Simulation summary

formula	symmetry	theory	result
Ir4GaAl3	P4/mmm	DFT (r2SCAN)	crystal density 14.12 g cm⁻³; energy relative to competing phases 6 meV atom⁻¹; cohesive energy Ec 6.15 eV atom⁻¹; density of states at the Fermi level 0.20 per eV per atom
BaTaReO3(PO4)2	R3	DFT (r2SCAN)	crystal density 5.55 g cm⁻³; cohesive energy Ec 6.06 eV atom⁻¹; density of states at the Fermi level 0.164 per eV per atom